DFT results

Task: estimate the PBE result for the (11-20) AlB2-type titanium diboride surface [P6/mmm] (7.5 Å thick film).
Answer: density of states within about 0.2 eV of the Fermi energy 0.445 states/eV per atom